First-principles data

crystal	space group	system	method	computed widest gap near the Fermi level [eV]	computed gap between filled and empty levels [eV]
MgCd3Zn2O6	Pm	neutral Zn antisite on the Cd site (site 2 of 3), periodic cell with 24 atoms	hybrid DFT (HSE06)	1.780	1.780